Simulation summary

SrNi3O4 (space group Cmmm)
functional: DFT-HSE06
total magnetic moment per atom: 0.25 μ_B/atom

cesium molybdenum sulfide (Cs4MoS4) (space group P-43m), at the lattice parameters of Rb4MoS4
functional: DFT-PBEsol
total magnetic moment per atom: 0.22 μ_B/atom